First-principles data

Within HSE06 on r²SCAN+rVV10 geometries, monoclinic Hf0.5Zr0.5O2 of space group P21/c doped with Al (6.25% of cation sites) and Ce (3.12% of cation sites), compensated by vacancies on 1.56% of O sites (zero stress, one Zr15Hf14Al2CeO63 special quasirandom structure (SQS)) (remark: not checked against measurements) is found to have an energy of the highest filled state with respect to the polar Pca2_1 phase's, with the anions as the alignment reference of -0.03 eV and an anion-aligned conduction band edge, with the polar Pca21 phase's conduction band edge as zero of 0.40 eV.
Within HSE06 (relaxed in HSE06), the N dopant at the O site of amorphous In-Ga-O with cation ratio In:Ga = 2:1 (at an O site originally bonded to Ga at 1.85 Å, In at 2.17 Å, In at 2.18 Å, Ga at 2.23 Å, Fermi level at the conduction band minimum, against ½N2 and ½O2) (remark: a learned potential made the glass; not checked against measurements, and a related check on crystals missed; one site in one model) is found to have a ΔEf (charge +1) of 5.21 eV, a ΔEf (charge 0) of 4.71 eV and a ΔEf (charge -1) of 3.91 eV.
Gd-substituted Al0.67Sc0.33N in the layered hexagonal phase, kept flat, with Gd at 16.7% cation-site occupancy (zero stress, one Al24Sc16Gd8N48 special quasirandom structure (SQS)) was studied in DFT (PBEsol) (remark: not checked against measurements), where its a lattice parameter equals 3.546 Å and its c equals 4.494 Å.
monoclinic ZrO2 (space group P21/c) was studied in r2SCAN meta-GGA, where its highest bulk phonon frequency in the 144-atom supercell without LO–TO splitting equals 806 cm^-1.